Calculated properties

- LiAlSi7As2 [C2/m]: r2SCAN density 2.75 g/cm³, energy above competing phases 39 meV/atom, cohesive energy 4.16 eV/atom
- orthorhombic LiTi2N3 [Cmcm]: r2SCAN density 3.60 g/cm³, energy above competing phases 43 meV/atom, cohesive energy 5.79 eV/atom